Simulation summary

Compound & Case & Functional & Distance from the Cu atom to its nearest neighbour, Te (charge +1) [Å] \\
\hline
α-Bi₂Te₃ & interstitial Cu atom & DD-RSH-CAM & 2.59 \\